Calculated properties

Calculations on MgCdO2 in P3m1 with r²SCAN yield a conduction-band density of states effective mass of 0.26 m₀, a hole DOS mass of 5.43 m₀, an effective electron mass m_n* in the direction of lowest mass of 0.26 m₀, a heaviest principal electron mass of 0.27 m₀, an energy separation between the CBM and the opposite-spin conduction band edge of 0.00 eV and a smallest energy separation to the next band among states near the valence band maximum of 0.00 eV.
Calculations on CdAlSbS in #160 with r2SCAN+rVV10, without spin-orbit coupling, at 300 K yield a conduction-band density of states effective mass of 0.17 m₀ and a hole DOS mass of 1.05 m₀.
Calculations on LiGe2N3 in #36 with r2SCAN, without spin-orbit coupling, at 300 K yield a conduction-band density of states effective mass of 0.32 m₀ and a hole DOS mass of 4.17 m₀.
With r²SCAN, we obtain for TlBS2 in R-3m a conduction-band density of states effective mass of 1.94 m₀, a hole DOS mass of 6.76 m₀, a closest approach in energy of the next band to the lowest conduction band in the vicinity of the CBM of 0.40 eV, an effective electron mass m_n* in the direction of lowest mass of 0.79 m₀, a heaviest principal electron mass of 1.58 m₀ and an energy separation between the CBM and the opposite-spin conduction band edge of 0.00 eV.
Calculations on RbBaPS4 in #62 with a calculation of effective masses (r2SCAN on HSE06's structure, without spin-orbit coupling) yield a conduction-band density of states effective mass of 0.89 m₀, a hole DOS mass of 3.12 m₀, a ⟨m_h*⟩ of 1.55 m₀, a closest approach in energy of the next band to the lowest conduction band in the vicinity of the CBM of 0.13 eV, an effective electron mass m_n* in the direction of lowest mass of 0.67 m₀ and a heaviest principal electron mass of 1.29 m₀.
With r2SCAN+rVV10, we obtain for Bi3InTa4O16 in #1 a conduction-band density of states effective mass of 4.86 m₀, a hole DOS mass of 4.52 m₀, a closest approach in energy of the next band to the lowest conduction band in the vicinity of the CBM of 0.05 eV, an effective electron mass m_n* in the direction of lowest mass of 1.74 m₀, a heaviest principal electron mass of 3.05 m₀ and an energy separation between the CBM and the opposite-spin conduction band edge of 0.00 eV.
With r2SCAN+rVV10, we obtain for anti-Ruddlesden–Popper Ca4Bi2O a conduction-band density of states effective mass of 0.32 m₀, a hole DOS mass of 0.70 m₀, a closest approach in energy of the next band to the lowest conduction band in the vicinity of the CBM of 0.38 eV, an effective electron mass m_n* in the direction of lowest mass of 0.19 m₀, a heaviest principal electron mass of 1.08 m₀ and an energy separation between the CBM and the opposite-spin conduction band edge of 0.00 eV.
Calculations on RbHg(NO3)Br2 in P63/mmc with r2SCAN+rVV10 yield a conduction-band density of states effective mass of 1.12 m₀, a hole DOS mass of 32.57 m₀, a closest approach in energy of the next band to the lowest conduction band in the vicinity of the CBM of 0.10 eV, an effective electron mass m_n* in the direction of lowest mass of 1.07 m₀, a heaviest principal electron mass of 1.28 m₀ and an energy separation between the CBM and the opposite-spin conduction band edge of 0.00 eV.
With r2SCAN+rVV10, we obtain for Cd3SiO5 in P4/nmm a conduction-band density of states effective mass of 0.28 m₀, a hole DOS mass of 3.00 m₀, a closest approach in energy of the next band to the lowest conduction band in the vicinity of the CBM of 3.28 eV, an effective electron mass m_n* in the direction of lowest mass of 0.27 m₀, a heaviest principal electron mass of 0.29 m₀ and an energy separation between the CBM and the opposite-spin conduction band edge of 0.00 eV.
With a calculation of effective masses (r2SCAN on HSE06's structure, without spin-orbit coupling), we obtain for alpha-lanthanum sulfide a conduction-band density of states effective mass of 0.50 m₀, a hole DOS mass of 2.21 m₀, a ⟨m_h*⟩ of 1.12 m₀, a closest approach in energy of the next band to the lowest conduction band in the vicinity of the CBM of 0.42 eV, an effective electron mass m_n* in the direction of lowest mass of 0.49 m₀ and a heaviest principal electron mass of 0.52 m₀.
With r2SCAN+U, without spin-orbit coupling, at 300 K, we obtain for rock-salt nickel oxide a conduction-band density of states effective mass of 3.77 m₀ and a hole DOS mass of 4.05 m₀.
With r2SCAN, at 300 K, we obtain for Sr16Ge16O47S in #139 a conduction-band density of states effective mass of 0.17 m₀ and a hole DOS mass of 3.39 m₀.